Simulation summary

With PW91, we obtain for Sr2ZrHfO6 (space group P4/mcc) (remark: doubtful: it includes the strain energy of another functional's geometry) an energy relative to the I4/m ordering of 0.148 meV/atom. With DFT-PBEsol, we obtain for Sr2HfSnO6 (space group P4/mbm) an energy relative to the I4/m ordering of 7.392 meV/atom. Calculations on Ba2ZrSnO6 (space group P4/mmm) (P4/mmm ordering, 67% unlike pairs) with rigid-ion Morse (force field) yield an energy relative to the I4/m ordering of 1.175 meV/atom. Calculations on Sr2NbRuO6 (space group P4/mbm) with RPBE (remark: doubtful: it includes the strain energy of another functional's geometry) yield an energy relative to the I4/m ordering of 25.13 meV/atom.